{"formula": "TeO2 (tellurium dioxide)", "sg": "C2/c", "case": "shear strain of +3% between the [100] and [010] directions", "observed": "unstrained TeO2 (α, P41212): optical gap 3.75 eV", "xc": "rev-vdW-DF2", "theoretical bandgap energy [eV]": 2.44}
{"formula": "K2ZrTaO6", "sg": "Fm-3m", "xc": "PBEsol", "cell volume per atom [Å³/atom]": 13.6}
{"formula": "HfTi3Si2C6", "sg": "P3m1", "case": "uniaxially strained by +2.4% along [11-20]", "xc": "TASK", "theoretical bandgap energy [eV]": 1.26}
{"formula": "BaCo2Ge", "sg": "P63/mmc", "xc": "HSE06", "net magnetization [μB per atom]": 0.93}